Relaxed structures from a DFT study of one Kr atom in amorphous Nb2O5

They can include metastable forms, forms that only their symmetry keeps from distorting, and reference structures, such as a clean host or a free molecule. Many lattices were held, and may come from another functional. Learned potentials proposed many of the starting structures, and made any amorphous part.

A cell of the film with one added Kr (1 Kr, 30 Nb and 75 O atoms), relaxed in r2SCAN+rVV10:
106
Lattice="11.7496 0.6329 -0.6674 0.645 11.8443 -0.1247 -0.666 -0.1258 11.2873" pbc="T T T"
O 2.052 7.185 -0.167
O 1.831 0.957 0.192
Nb 10.353 3.869 0.186
O 3.149 9.534 0.223
Nb 5.328 5.64 0.382
Nb 6.361 12.051 0.413
Nb 11.464 10.761 0.47
O 4.532 1.676 0.554
O 11.714 6.806 0.581
O 11.211 2.181 0.698
O 8.972 5.034 0.806
O 7.994 10.655 0.915
O 3.865 4.413 1.087
Nb 8.527 8.794 1.224
O 10.508 9.301 1.236
O 4.41 6.987 1.298
O 6.568 4.902 1.47
Nb 3.013 8.257 1.465
O 7.234 7.552 1.635
O 5.411 10.983 1.616
Nb 3.652 2.759 1.843
O 10.35 11.941 1.94
Nb 1.06 0.904 2.035
O 11.058 4.261 2.019
O 1.262 10.886 1.954
O 6.809 1.078 2.105
O 1.8 2.948 2.096
O 9.58 7.266 2.323
Nb 8.138 5.857 2.356
Nb 11.629 7.599 2.371
O 1.364 8.047 2.414
Nb 8.678 11.705 2.56
O 3.008 0.734 2.716
O 3.883 9.19 2.884
O 8.367 9.791 3.218
Nb 4.424 10.93 3.302
O 4.716 2.913 3.362
O 8.942 4.891 3.735
O 0.622 1.535 3.833
O 0.622 5.55 3.849
O 6.733 6.217 3.763
Nb 0.594 3.427 3.984
O 11.469 8.684 4.037
O 5.984 10.781 4.245
O 8.605 12.03 4.489
O 2.475 3.761 4.659
O 2.95 10.886 4.68
O 11.27 4.087 4.876
Nb 7.657 9.965 5.074
Nb 4.16 3.202 5.195
O 7.058 8.339 5.434
Nb 9.482 4.275 5.536
O 5.268 4.716 5.535
Nb 6.221 6.355 5.52
O 3.603 1.359 5.607
O 8.72 2.62 5.647
O 4.612 7.349 5.71
O 5.98 2.184 5.786
Nb 11.206 9.216 5.803
O 9.504 9.889 5.848
O 8.121 5.788 6.128
Nb 7.401 1.201 6.159
O 10.57 7.382 6.266
O 0.548 10.181 6.308
Nb 2.413 10.561 6.394
O 7.145 11.205 6.505
O 2.898 8.798 6.749
O 3.585 3.261 7.197
O 10.072 4.771 7.237
O 4.238 11.033 7.229
O 1.52 0.488 7.444
Nb 3.374 1.239 7.486
Nb 9.423 6.637 7.523
Nb 4.138 7.539 7.607
O 5.917 6.557 7.659
O 3.244 5.847 7.828
O 8.22 8.056 7.842
O 8.116 1.191 7.897
O 5.016 0.949 8.301
O 0.4 8.389 8.254
Kr 6.52 3.702 8.447
O 5.566 8.895 8.351
Nb 6.005 10.782 8.372
O 11.108 1.887 8.672
Nb 2.893 4.23 8.799
O 10.678 7.076 9.002
O 2.385 2.17 9.075
O 7.683 10.975 9.051
O 8.244 5.921 9.166
Nb 7.025 7.245 9.207
O 3.084 8.07 9.206
O 1.683 10.635 9.215
Nb 0.973 0.755 9.585
O 1.314 4.719 9.622
Nb 1.46 8.836 9.726
Nb 7.95 0.928 9.786
O 4.154 4.396 10.077
O 5.2 11.026 10.116
O 8.635 2.627 10.353
O 10.938 4.519 10.39
O 5.612 6.564 10.396
O 9.861 11.73 10.545
O 7.774 8.317 10.693
O 6.44 1.105 10.783
Nb 0.055 5.682 10.85
O -0.118 9.179 11.034

A cell of the film with one added Kr (1 Kr, 30 Nb and 75 O atoms), relaxed in r2SCAN+rVV10:
106
Lattice="11.7496 0.6329 -0.6674 0.645 11.8443 -0.1247 -0.666 -0.1258 11.2873" pbc="T T T"
Nb 9.999 4.019 -0.463
O 2.027 7.183 -0.104
O 1.661 1.366 0.122
O 2.889 9.45 0.316
O 11.536 6.903 0.371
Nb 6.286 12.026 0.405
O 10.931 2.668 0.51
Nb 11.462 10.623 0.484
O 4.45 1.644 0.576
Nb 5.427 5.504 0.578
O 7.821 10.515 0.923
O 9.177 4.877 0.968
O 3.979 4.321 1.24
Nb 8.396 8.652 1.237
O 4.436 6.945 1.261
O 10.332 9.199 1.256
O 5.218 10.96 1.537
O 7.16 7.351 1.635
Nb 2.834 7.932 1.643
O 6.694 4.777 1.671
O 1.052 11.255 1.682
Nb 0.764 1.23 1.875
Nb 3.58 2.651 1.937
O 10.245 11.794 1.873
O 6.675 0.956 2.13
O 0.942 8.732 2.103
O 1.733 3.145 2.19
Nb 11.681 7.755 2.205
O 9.519 7.221 2.333
Nb 8.246 5.77 2.494
Nb 8.577 11.567 2.51
O 2.767 0.778 2.647
O 1.913 6.686 2.719
O 11.773 5.767 2.832
O 3.663 9.166 2.884
O 8.253 9.684 3.226
Nb 4.271 10.895 3.205
O 4.668 2.757 3.443
O 0.225 1.805 3.625
O 9.095 4.754 3.827
O 6.977 6.254 3.938
O 11.561 8.516 3.915
Nb 0.783 3.585 4.088
O 5.83 10.648 4.174
O 8.497 11.96 4.424
O 2.915 10.991 4.685
O 2.531 3.772 4.769
O 11.432 3.986 4.975
Nb 7.567 9.945 5.071
Nb 4.304 3.167 5.307
O 5.346 4.721 5.492
O 8.869 2.445 5.639
Nb 9.635 4.11 5.576
O 7.07 8.321 5.616
O 3.654 1.353 5.665
Nb 6.349 6.331 5.679
Nb 11.172 9.26 5.798
O 9.443 9.926 5.814
O 6.062 2.265 5.919
O 4.658 7.239 5.868
O 10.346 7.386 6.009
O 0.539 10.165 6.036
Nb 7.448 1.151 6.141
O 8.174 5.571 6.247
Kr 1.428 5.995 6.39
Nb 2.369 10.54 6.354
O 7.053 11.209 6.464
O 2.96 8.821 6.695
O 10.242 4.71 7.246
O 4.252 11.036 7.242
O 3.712 3.269 7.267
Nb 9.572 6.563 7.416
O 1.52 0.441 7.472
Nb 3.397 1.214 7.53
Nb 4.182 7.583 7.704
O 8.146 1.054 7.83
O 6.078 6.474 7.765
O 8.316 7.77 8.082
O 0.172 8.543 8.128
O 3.625 5.808 8.248
O 5.511 8.868 8.327
O 5.045 0.945 8.351
Nb 5.944 10.75 8.352
O 11.038 2.018 8.48
O 10.945 6.972 8.738
Nb 3.166 4.15 9.024
O 7.679 10.907 9.006
O 2.42 2.147 9.067
O 2.883 8.165 9.096
Nb 7.162 6.813 9.366
O 1.526 10.748 9.383
Nb 0.871 0.864 9.531
O 8.391 5.475 9.493
Nb 7.891 0.755 9.745
O 8.282 2.692 9.904
O 1.649 4.694 9.915
Nb 1.418 8.953 9.965
O 5.168 10.981 10.081
O 10.97 4.524 10.163
O 11.335 9.747 10.182
O 4.455 4.096 10.294
O 5.662 6.345 10.469
O 9.893 11.836 10.546
O 7.721 8.125 10.711
Nb 0.085 5.626 10.821
O 6.454 0.966 10.874

A cell of the film with one added Kr (1 Kr, 30 Nb and 75 O atoms), relaxed in r2SCAN+rVV10:
106
Lattice="11.7496 0.6329 -0.6674 0.645 11.8443 -0.1247 -0.666 -0.1258 11.2873" pbc="T T T"
O 1.844 0.998 0.169
Nb 10.307 3.92 0.159
O 3.07 9.597 0.222
Nb 5.344 5.601 0.354
Nb 11.434 10.77 0.441
Nb 6.351 12.032 0.448
O 4.516 1.649 0.565
O 11.199 2.223 0.619
O 11.751 6.765 0.58
O 8.932 5.091 0.81
O 7.986 10.651 0.906
O 3.863 4.388 1.004
O 4.397 7.061 1.011
Nb 8.499 8.79 1.189
O 10.474 9.304 1.201
Nb 2.978 8.284 1.417
O 6.522 4.932 1.568
O 5.397 10.975 1.635
O 7.203 7.574 1.668
Nb 3.63 2.755 1.824
O 1.225 10.921 1.907
Nb 1.022 0.928 1.991
O 11.009 4.247 1.991
O 10.344 11.93 1.964
O 6.79 1.059 2.114
O 1.788 2.985 2.102
O 9.561 7.292 2.313
Nb 11.576 7.628 2.33
O 1.278 8.13 2.319
Nb 8.104 5.879 2.377
Nb 8.676 11.697 2.585
O 2.98 0.736 2.715
O 3.846 9.216 2.846
O 8.363 9.798 3.227
Nb 4.389 10.937 3.324
O 4.658 2.965 3.358
Kr 3.338 6.261 3.646
O 8.932 4.884 3.734
O 0.571 1.53 3.779
O 6.759 6.255 3.837
O 0.489 5.551 3.853
Nb 0.551 3.425 3.96
O 11.48 8.72 4.003
O 5.953 10.741 4.266
O 8.571 12.046 4.497
O 2.405 3.68 4.741
O 2.955 10.866 4.722
O 11.252 4.026 4.852
Nb 7.659 9.977 5.076
Nb 4.141 3.211 5.215
Nb 9.473 4.228 5.508
O 5.218 4.765 5.545
O 7.15 8.335 5.488
O 3.658 1.347 5.617
O 8.741 2.566 5.625
Nb 6.27 6.346 5.601
O 5.989 2.277 5.801
O 4.75 7.477 5.839
Nb 11.204 9.214 5.776
O 9.519 9.913 5.849
Nb 7.354 1.229 6.189
O 8.138 5.725 6.155
O 10.573 7.369 6.212
O 0.561 10.178 6.316
Nb 2.418 10.535 6.438
O 7.155 11.231 6.517
O 2.904 8.772 6.796
O 3.65 3.254 7.219
O 10.145 4.732 7.187
O 4.268 11.016 7.269
O 1.552 0.485 7.439
Nb 3.415 1.222 7.497
Nb 9.506 6.573 7.505
O 5.941 6.45 7.735
Nb 4.184 7.567 7.699
O 7.952 1.414 7.947
O 3.295 5.848 7.9
O 8.273 7.954 7.883
O 0.401 8.368 8.224
O 5.05 0.946 8.318
O 5.619 8.857 8.382
Nb 6.024 10.76 8.404
O 11.117 1.9 8.642
Nb 3.005 4.206 8.832
O 10.745 7.018 8.967
O 7.714 11.013 9.044
O 2.419 2.158 9.068
O 8.309 5.741 9.134
Nb 7.108 7.072 9.208
O 1.67 10.641 9.176
O 3.091 8.106 9.251
Nb 0.98 0.762 9.563
Nb 1.422 8.845 9.707
Nb 7.889 0.987 9.814
O 1.464 4.693 9.765
O 4.355 4.289 10.024
O 5.224 10.995 10.13
O 10.911 4.521 10.345
O 11.567 9.868 10.289
O 8.535 2.707 10.359
O 5.697 6.483 10.419
O 9.821 11.798 10.579
O 7.803 8.229 10.687
O 6.388 1.142 10.8
Nb 0.103 5.643 10.85
O 1.325 7.125 11.088

A cell of the film with one added Kr (1 Kr, 30 Nb and 75 O atoms), relaxed in r2SCAN+rVV10:
106
Lattice="11.7496 0.6329 -0.6674 0.645 11.8443 -0.1247 -0.666 -0.1258 11.2873" pbc="T T T"
O 2.035 7.218 -0.152
O 1.828 1.016 0.2
Nb 10.316 3.912 0.161
O 3.158 9.532 0.27
Nb 5.342 5.587 0.357
Nb 11.438 10.839 0.437
Nb 6.344 12.016 0.403
O 4.5 1.61 0.516
O 11.742 6.794 0.582
O 11.182 2.225 0.677
O 8.961 5.117 0.772
O 8.003 10.663 0.889
O 3.892 4.344 0.971
Nb 8.543 8.817 1.169
O 10.522 9.354 1.213
O 4.384 6.92 1.265
O 6.572 4.907 1.487
Nb 3.041 8.242 1.491
O 7.22 7.612 1.624
O 5.402 10.938 1.6
Nb 3.634 2.721 1.802
O 10.302 11.991 1.946
Nb 1.031 0.956 2.039
O 11.032 4.308 1.991
O 1.221 10.944 1.96
O 6.742 1.061 2.099
O 1.81 2.997 2.081
Nb 8.118 5.93 2.32
O 9.581 7.323 2.273
Nb 11.626 7.651 2.348
O 1.376 8.073 2.429
Nb 8.643 11.724 2.576
O 2.996 0.719 2.693
O 3.928 9.149 2.908
O 8.372 9.819 3.223
O 4.64 2.925 3.35
Nb 4.428 10.919 3.294
O 8.948 4.982 3.687
O 0.641 1.619 3.805
O 0.631 5.6 3.824
O 6.722 6.271 3.751
Nb 0.552 3.526 3.976
O 11.414 8.653 4.043
O 5.978 10.797 4.25
O 8.531 12.083 4.491
O 2.424 3.845 4.704
O 2.96 10.846 4.67
O 11.215 4.168 4.828
Nb 7.679 9.978 5.08
Nb 4.092 3.233 5.188
Kr 10.723 1.185 5.275
Nb 9.385 4.331 5.487
O 5.277 4.701 5.49
Nb 6.22 6.344 5.512
O 7.071 8.362 5.463
O 3.472 1.396 5.593
O 8.382 2.819 5.558
O 5.815 2.156 5.838
O 4.632 7.316 5.756
Nb 11.197 9.104 5.839
O 9.538 9.888 5.858
O 8.139 5.818 6.099
Nb 7.285 1.256 6.171
O 10.599 7.29 6.279
O 0.711 9.921 6.343
Nb 2.507 10.503 6.406
O 7.169 11.21 6.517
O 3.035 8.774 6.812
O 3.648 3.257 7.22
O 10.047 4.697 7.212
O 4.354 11.017 7.169
O 1.598 0.394 7.496
Nb 3.417 1.23 7.481
Nb 9.467 6.543 7.576
O 5.941 6.463 7.677
Nb 4.184 7.493 7.683
O 7.958 1.436 7.905
O 3.255 5.814 7.882
O 8.263 7.966 7.883
O 5.047 0.946 8.315
O 0.406 8.312 8.318
O 5.637 8.843 8.368
Nb 6.035 10.747 8.366
O 11.133 1.839 8.637
Nb 2.994 4.181 8.843
O 10.715 7.007 9.014
O 7.721 11.027 9.023
O 2.409 2.145 9.057
O 8.231 5.769 9.134
Nb 7.049 7.134 9.202
O 3.121 8.052 9.253
O 1.7 10.608 9.268
Nb 0.998 0.727 9.6
Nb 7.888 0.998 9.777
O 1.462 4.686 9.779
Nb 1.472 8.802 9.759
O 4.371 4.3 10.005
O 5.22 10.978 10.092
O 8.549 2.711 10.341
O 10.931 4.512 10.363
O 5.606 6.568 10.401
O 9.843 11.822 10.521
O 7.823 8.254 10.665
O 6.4 1.134 10.792
Nb 0.107 5.645 10.878
O -0.124 9.24 11.033

A cell of the film with one added Kr (1 Kr, 30 Nb and 75 O atoms), relaxed in r2SCAN+rVV10:
106
Lattice="11.7496 0.6329 -0.6674 0.645 11.8443 -0.1247 -0.666 -0.1258 11.2873" pbc="T T T"
O 2.05 7.226 -0.146
Nb 10.319 3.903 0.19
Nb 5.298 5.557 0.348
O 3.175 9.505 0.346
O 2.037 1.347 0.404
Nb 11.429 10.865 0.445
Nb 6.408 12.028 0.434
O 4.609 1.627 0.532
O 11.783 6.8 0.619
O 11.237 2.222 0.667
O 8.947 5.118 0.795
O 3.756 4.306 0.86
O 8.067 10.692 0.906
Nb 8.553 8.833 1.177
O 10.533 9.368 1.244
O 4.348 6.842 1.326
O 6.529 4.891 1.483
Nb 3.047 8.205 1.557
O 5.435 10.939 1.605
Nb 3.465 2.684 1.667
O 7.214 7.64 1.657
O 1.243 10.941 1.925
O 10.36 12.016 1.974
O 6.798 1.067 2.135
O 10.934 4.229 2.068
Nb 0.992 0.966 2.228
O 1.716 3.024 2.311
Nb 8.076 5.949 2.309
O 9.572 7.336 2.258
Nb 11.598 7.647 2.363
O 1.401 8.037 2.503
Nb 8.701 11.74 2.616
O 2.971 0.68 2.729
O 3.979 9.11 2.945
O 8.391 9.84 3.242
O 4.424 2.955 3.265
Nb 4.456 10.897 3.285
O 8.94 5.079 3.709
O 6.666 6.267 3.749
O 0.52 1.538 3.943
O 0.501 5.564 3.897
Nb 0.474 3.53 4.041
O 11.417 8.662 4.066
O 6.001 10.828 4.257
O 8.585 12.107 4.522
O 2.98 10.859 4.657
O 2.321 3.858 4.812
O 11.129 4.108 4.894
Nb 4.022 3.23 5.129
Nb 7.685 9.989 5.092
O 8.241 2.896 5.471
Nb 9.305 4.367 5.49
O 5.209 4.707 5.467
Nb 6.174 6.342 5.509
O 7.059 8.379 5.456
O 3.365 1.428 5.62
O 5.732 2.114 5.746
O 4.618 7.368 5.763
Nb 11.221 9.167 5.847
O 9.548 9.908 5.875
Kr 10.556 1.295 6.091
O 8.087 5.883 6.111
Nb 7.234 1.291 6.153
O 10.612 7.354 6.34
O 0.696 10.026 6.268
Nb 2.507 10.558 6.39
O 7.178 11.236 6.517
O 2.985 8.824 6.806
O 4.38 11.047 7.144
O 3.635 3.284 7.225
O 9.956 4.73 7.229
Nb 3.407 1.263 7.509
O 1.625 0.374 7.637
Nb 9.447 6.59 7.59
O 5.894 6.482 7.702
Nb 4.16 7.558 7.68
O 7.866 1.546 7.897
O 3.221 5.885 7.872
O 8.227 7.993 7.91
O 5.051 0.978 8.318
O 0.429 8.456 8.333
O 5.618 8.879 8.365
Nb 6.031 10.784 8.365
Nb 2.982 4.237 8.802
O 11.254 1.96 8.919
O 10.689 7.032 9.049
O 7.739 11.07 8.998
O 2.46 2.191 9.112
O 8.199 5.793 9.153
Nb 7.009 7.141 9.215
O 3.11 8.13 9.255
O 1.692 10.717 9.534
O 1.412 4.714 9.713
Nb 1.117 0.822 9.812
Nb 7.894 1.016 9.756
Nb 1.471 8.863 9.828
O 4.365 4.334 9.961
O 5.263 11.006 10.105
O 8.577 2.726 10.345
O 10.942 4.542 10.428
O 5.579 6.584 10.458
O 9.859 11.84 10.504
O 7.799 8.269 10.681
O 6.442 1.159 10.807
Nb 0.116 5.665 10.874
O -0.147 9.203 11.071

A cell of the film with one added Kr (1 Kr, 30 Nb and 75 O atoms), relaxed in r2SCAN+rVV10:
106
Lattice="11.1454 -0.0552 -0.0802 -0.0556 11.7971 -0.0985 -0.0822 -0.0988 11.8725" pbc="T T T"
Nb 3.672 3.128 -0.026
O 1.976 6.684 -0.014
O 8.313 10.394 0.103
O 4.617 4.912 0.308
Nb 9.322 8.762 0.694
O 0.263 0.165 0.844
O 2.174 2.285 0.846
Nb 3.64 6.844 0.762
O 5.501 10.498 0.789
O 7.541 4.705 1.211
O 9.436 6.896 1.247
O 2.811 11.337 1.163
O 3.553 8.594 1.354
O 4.877 2.854 1.582
O 0.28 5.206 1.61
Nb 5.875 4.78 1.79
O 7.698 8.612 1.924
O 5.453 6.655 2.038
O 10.261 9.8 2.059
O 2.903 5.585 2.211
Nb 3.955 10.322 2.152
Nb 9.326 5.549 2.533
O 9.37 0.796 2.615
O 9.525 3.614 2.612
Nb 10.735 11.539 2.57
O 7.057 2.048 2.938
O 4.854 0.181 3.038
O 1.31 7.764 3.024
O 1.152 1.034 3.2
Nb 6.646 7.947 3.227
Nb 5.191 1.929 3.356
Nb 1.458 5.828 3.372
O 5.211 9.137 3.385
O 7.725 6.11 3.502
O 5.638 4.194 3.635
O 2.671 10.021 3.595
Nb 8.712 2.432 3.793
O 10.567 6.03 3.753
O 3.444 2.43 4.083
O 1.208 4.03 4.108
Nb 1.642 2.261 4.457
Nb 2.147 8.467 4.577
O 10.685 11.272 4.551
O 2.429 6.539 4.843
O 7.933 3.702 4.887
O 7.301 8.691 4.857
O 10.437 2.111 4.989
O 5.664 6.832 4.955
O 8.228 0.784 5.102
Nb 6.479 5.122 5.18
O 5.733 1.655 5.254
O 3.767 8.728 5.721
O 0.703 8.811 5.72
Nb 5.632 8.736 5.898
Nb 9.987 0.558 6.006
O 1.713 1.449 6.174
O 5.938 10.697 6.216
O 5.239 4.355 6.314
Nb 6.662 0.609 6.444
Kr 0.034 5.348 6.727
O 7.658 5.606 6.66
O 9.868 10.483 6.93
O 8.404 0.63 7.436
Nb 0.26 9.427 7.468
O 5.958 8.106 7.559
O 10.872 1.073 7.718
O 3.184 3.011 7.801
O 1.678 10.556 7.763
O 5.87 1.343 8.026
Nb 1.854 1.729 8.09
Nb 4.776 4.133 8.205
Nb 8.106 5.381 8.447
O 0.574 7.951 8.515
O 6.575 4.013 8.557
O 4.358 5.82 8.631
O 9.247 6.834 8.565
O 3.346 0.563 8.667
O 0.815 3.248 8.672
Nb 9.162 11.294 8.79
O 9.232 3.833 8.907
O 3.731 8.677 8.958
O 10.334 9.787 9.22
Nb 3.1 10.377 9.182
O 7.586 10.684 9.279
O 6.86 6.345 9.548
Nb 5.376 7.511 9.458
Nb 10.465 2.565 9.567
Nb 5.12 1.116 9.786
O 4.85 10.953 9.828
O 9.514 0.942 10.049
Nb 10.364 7.806 9.969
O 1.148 1.212 10.077
O 4.641 3.027 10.052
O 6.195 8.87 10.422
O 10.806 5.977 10.474
O 2.087 10.543 10.654
O 8.69 8.047 10.794
O 6.51 0.754 10.957
O 4.461 7.049 11.037
O 2.272 4.12 11.053
O 10.797 3.321 11.204
Nb 6.547 10.57 11.231
O 3.727 1.148 11.258
O 10.963 8.504 11.627
Nb 0.697 5.031 11.71
Nb 1.706 0.508 11.813

A cell of the film with one added Kr (1 Kr, 30 Nb and 75 O atoms), relaxed in r2SCAN+rVV10:
106
Lattice="11.1454 -0.0552 -0.0802 -0.0556 11.7971 -0.0985 -0.0822 -0.0988 11.8725" pbc="T T T"
Nb 3.746 3.164 -0.038
O 8.145 10.415 0.164
O 0.081 8.935 0.351
O 4.555 4.988 0.455
Nb 3.55 6.888 0.599
O 5.321 10.377 0.74
O 2.216 2.275 0.787
Nb 9.167 8.878 0.763
O 0.203 0.171 0.857
O 2.737 11.352 1.139
O 7.455 4.702 1.184
O 9.227 6.997 1.298
O 11.024 5.207 1.445
O 3.376 8.548 1.376
O 4.884 2.909 1.605
O 2.263 5.606 1.644
O 7.452 8.609 1.842
Nb 5.829 4.822 1.936
O 5.183 6.663 2.108
O 9.997 9.861 2.211
Nb 3.818 10.303 2.158
Nb 9.112 5.49 2.375
O 9.394 3.55 2.599
Nb 10.696 11.553 2.592
O 9.341 0.812 2.679
O 4.746 0.164 3.017
O 6.993 2.06 2.999
O 0.852 7.812 3.121
O 1.077 1.099 3.244
Nb 1.054 5.921 3.176
Nb 6.474 7.918 3.184
Nb 5.14 1.9 3.401
O 7.455 6.045 3.36
O 5.05 9.128 3.428
O 2.481 9.94 3.559
O 10.283 5.911 3.748
O 5.56 4.19 3.766
Nb 8.668 2.425 3.866
O 3.369 2.531 3.951
O 1.09 4.154 4.072
Nb 1.59 2.398 4.422
O 2.489 6.53 4.373
Nb 2.036 8.38 4.585
O 10.7 11.189 4.577
O 7.183 8.685 4.782
O 10.381 2.046 5.035
O 7.896 3.717 4.958
O 5.604 6.785 5.045
O 8.141 0.783 5.125
O 5.621 1.586 5.273
Nb 6.462 5.097 5.308
O 3.659 8.671 5.721
O 0.673 8.42 5.897
Nb 5.541 8.739 5.852
Nb 9.962 0.439 6.016
O 1.892 1.727 6.173
O 5.863 10.683 6.241
Nb 6.634 0.579 6.474
O 5.433 4.267 6.567
O 7.891 5.787 6.581
O 9.868 10.28 7.037
O 8.393 0.421 7.412
Kr 2.129 5.744 7.406
O 6.002 8.102 7.49
O 10.942 0.912 7.577
Nb 0.007 9.01 7.607
O 1.522 10.223 7.593
O 5.888 1.418 8.042
O 10.013 7.314 8.05
Nb 1.973 1.678 8.082
Nb 8.693 5.863 8.237
O 3.547 2.594 8.33
O 3.163 0.12 8.543
O 0.928 3.22 8.479
Nb 5.381 3.906 8.568
O 7.119 4.066 8.654
O 9.638 4.198 8.721
O 3.885 8.46 8.867
Nb 9.275 11.273 8.857
O 4.904 5.626 8.989
O 1.216 8.374 9.141
Nb 2.76 9.99 9.066
O 7.396 6.616 9.252
Nb 5.494 7.499 9.347
O 10.486 9.861 9.401
O 7.724 10.665 9.409
Nb 10.572 2.721 9.47
Nb 4.819 0.857 9.632
O 4.696 10.731 9.743
O 9.499 1.169 9.857
O 1.083 1.248 10.032
O 5.016 2.983 10.333
O 6.353 8.73 10.428
O 10.763 6.066 10.569
Nb -0.093 8.066 10.592
O 2.014 10.57 10.623
O 6.258 0.588 10.837
O 9.163 8.161 10.822
O 3.56 1.186 11.049
O 4.511 7.154 11.047
O 10.953 3.483 11.091
O 2.38 4.234 11.071
Nb 6.376 10.502 11.185
O 1.773 6.908 11.468
Nb 1.63 0.517 11.768
Nb 0.8 5.158 11.78

A cell of the film with one added Kr (1 Kr, 30 Nb and 75 O atoms), relaxed in r2SCAN+rVV10:
106
Lattice="11.1454 -0.0552 -0.0802 -0.0556 11.7971 -0.0985 -0.0822 -0.0988 11.8725" pbc="T T T"
O 10.217 6.843 -0.074
Nb 0.602 5.483 -0.01
Nb 2.087 0.52 0.219
O 8.193 10.47 0.189
O 4.688 4.863 0.426
O 2.143 6.498 0.357
O 5.394 10.54 0.631
O 0.25 0.158 0.661
Nb 9.044 8.583 0.695
O 2.246 2.262 0.965
O 7.602 4.641 0.983
Nb 3.928 6.758 0.968
O 7.261 8.403 1.3
O 2.862 11.276 1.313
O 4.858 2.774 1.533
O 3.722 8.499 1.513
O 10.119 9.693 1.741
Nb 6.094 4.474 1.828
O 0.177 5.535 1.969
O 5.617 6.439 2.122
Nb 10.56 11.552 2.206
Nb 4.39 10.176 2.33
O 9.217 0.857 2.391
O 9.055 7.303 2.365
O 3.05 5.661 2.566
O 6.998 2.517 2.652
O 5.128 0.151 2.977
O 9.607 3.625 2.974
Nb 9.7 5.551 2.976
O 0.896 0.883 3.136
Nb 7.093 7.577 3.091
Nb 4.967 1.956 3.337
O 1.35 7.811 3.268
O 5.556 9.069 3.295
O 7.672 5.638 3.552
O 3.204 2.13 3.735
Nb 8.481 2.337 3.721
Nb 1.647 5.896 3.696
O 2.955 10.035 3.668
O 5.443 4.058 3.77
O 1.28 4.028 4.208
O 10.396 11.019 4.215
Nb 1.36 2.191 4.42
O 10.669 5.959 4.388
O 7.588 8.528 4.594
Nb 2.223 8.631 4.729
O 8.129 0.665 4.846
O 5.853 6.789 4.858
O 10.511 1.875 4.971
O 7.737 3.419 5.059
O 5.633 1.606 5.176
Nb 6.431 4.955 5.211
O 2.467 6.686 5.17
Nb 9.905 0.239 5.737
O 4.007 8.747 5.694
Nb 5.838 8.605 5.782
O 0.809 9.154 5.801
O 1.919 1.653 6.073
O 6.165 10.62 6.09
Nb 6.662 0.593 6.335
O 5.023 4.43 6.367
O 7.568 5.418 6.721
O 9.623 10.308 6.863
O 8.471 0.753 7.221
O 0.071 0.463 7.342
O 6.031 8.062 7.494
Nb 0.255 9.885 7.562
O 2.033 10.554 7.577
O 5.909 1.264 7.949
O 2.81 3.351 7.946
Nb 1.662 1.809 8.071
O 0.224 3.119 8.186
Nb 4.449 4.281 8.188
O 6.339 3.896 8.548
O 0.304 8.294 8.539
O 3.328 0.835 8.616
Nb 7.78 5.115 8.567
O 9.148 6.633 8.588
O 4.211 5.98 8.663
Nb 9.205 11.548 8.684
O 3.798 8.777 9.027
Nb 3.249 10.558 9.031
O 10.72 10.58 9.196
O 9.088 3.97 9.28
O 7.733 10.83 9.345
Nb 5.34 7.615 9.51
O 6.771 6.308 9.63
O 4.992 11.12 9.611
Nb 5.133 1.303 9.717
Nb 10.302 7.341 9.75
Nb 10.578 2.806 9.819
O 9.462 1.309 9.862
O 1.064 1.616 9.959
O 4.486 3.163 9.996
O 0.298 5.847 10.031
O 6.285 8.961 10.324
O 2.229 10.937 10.458
O 9.167 8.591 10.64
O 6.486 0.91 10.935
O 4.518 7.115 11.139
O 3.735 1.228 11.217
O 2.135 4.175 11.215
Nb 6.578 10.709 11.161
O 10.81 3.594 11.519
Nb 3.502 3.147 11.813
Kr 1.051 8.916 11.77
